Calculated properties

[HSE06@PBE] PbC2O4 in P-1, sheet, 2 layers: conduction band minimum below the vacuum level = 2.32 eV
[PBEsol] Au2O3 in Fdd2, (010) surface, 6.4 Å film: conduction band minimum below the vacuum level = 6.42 eV
[PBE+D3(BJ)] delta-GaSe in P63mc, sheet, 3 layers: conduction band minimum below the vacuum level = 4.05 eV; vs experiment: GaSe (phase not stated): electron affinity = 3.35 eV
[PBE] SnSiO4 in Pmn21, (100) surface, 7.5 Å film (remark: doubtful: the cell's symmetry or starting geometry may have kept it from a lower structure): conduction band minimum below the vacuum level = 6.00 eV
[HSE06] 3R-MoS2 in R3m, sheet, 2 layers (remark: doubtful: the step to a band edge, which was taken from another method's bands, may not hold here): conduction band minimum below the vacuum level = 3.96 eV; vs experiment: MoS2 (P63/mmc): electron affinity = 4 eV
[PBEsol] chalcopyrite AgInSe2 in I-42d, (110) surface, 8.6 Å film: conduction band minimum below the vacuum level = 4.55 eV
[LDA] BiSb3Te6 in Cm, sheet, 1 layer: conduction band minimum below the vacuum level = 4.28 eV
[PBEsol] GeTiO₄ in Cmmm, #65, (100) facet, 6.4 Å slab: conduction band minimum below the vacuum level = 5.18 eV
[PBE+D3(BJ)] rock-salt RbF, (001) facet, 23.0 Å slab: conduction band minimum below the vacuum level = 0.80 eV
[PBE+D3] SiO₂ in Pna2₁, #33, (010) facet, 7.1 Å slab: conduction band minimum below the vacuum level = 4.24 eV; vs experiment: SiO2 (amorphous): electron affinity = 0.9 eV (300 K, approximate)
[LDA] ScGeBiTe₄ in R3m, #160, sheet, 1 layer thick (remark: doubtful): conduction band minimum below the vacuum level = 4.94 eV
[HSE06] ZnI₂, S atom occupying an I lattice site in a sheet, 1 of 24 replaced: conduction band minimum below the vacuum level = 5.28 eV
[PBEsol] Sn₂GeSeTe₂ in P3m1, #156, (11-20) facet, 6.5 Å slab: conduction band minimum below the vacuum level = 4.22 eV
[PBEsol] WAlGaO₆ in P-42₁m, #113, (100) facet, 4.6 Å slab: conduction band minimum below the vacuum level = 5.20 eV
[PBE+D3] hexagonal ZnS, (11-20) facet, 5.8 Å slab: conduction band minimum below the vacuum level = 3.52 eV; vs experiment: ZnS (phase not stated): electron affinity = 4 eV
[PBEsol] Sr2ZrTiO6 in I4/m, (100) surface, 8.4 Å film: conduction band minimum below the vacuum level = 3.14 eV